crystal	system	method	remark	result
dissociative electron capture by gaseous IrHCl2 to give IrHCl⁻ and atomic chlorine	-	PBE0-D3(BJ)//ωB97X-D3(BJ)	not checked against measurements	thermodynamic energy threshold E_thr at 0 K 1.26 eV
Ge–Si hydrolysis (cluster: Ge(SiH3)(OH)2-SiH3, model for: SiGe, reagent and solvent: water)	associative route in pure H₂O, 3 explicit waters in addition to the reactants	DLPNO-CCSD(T)/CBS//B3LYP-D4 plus ωB97M-V/SMD solvation	this method missed its lab check; in ωB97M-V/SMD it lies below a neighboring minimum, so is no barrier from that side	ΔG(separated reactants → TS1) for Ge-O formation with 2 H transfers at 25 °C 117.0 kJ/mol; Gibbs free energy change at 25 °C from the separated reactants to the third transition state (2 H transfers) 159.7 kJ/mol
bare Ru(0001)	reaction [C6H17N2Si]* + RuCpEt(CO)2 → [C6H17N2Si]Ru(C5H5)Et(CO)* + CO (RuCpEt(CO)2 = dicarbonyl(cyclopentadienyl)(ethyl)ruthenium) at a full inhibitor layer of bis(dimethylamino)dimethylsilane (bound by SiMe2(NMe2)2 → SiC6H17N2* + ½ H2; 1.9 per nm²), 1.57 nm² cell	r²SCAN+rVV10	not checked against measurements	energy of the adsorbed products relative to the separated reactants 1.33 eV; ΔE_rxn (separated reactants → separated products) 1.37 eV
α-quartz SiO2(0001) with 9.7 geminal silanols per nm²	etch step (*O)2SiF2 + HCl(g) + H2O(g) → (*O)SiClF2 + *OH + H2O(g) (HCl breaking the Si-O back bond, with H2O as the proton's relay), 1.44 nm² cell	r²SCAN+rVV10	this method missed its lab check on barriers; a higher saddle may lie on the way; the saddle covers only a later part of the step	E(TS) − E(separated reactants) 0.45 eV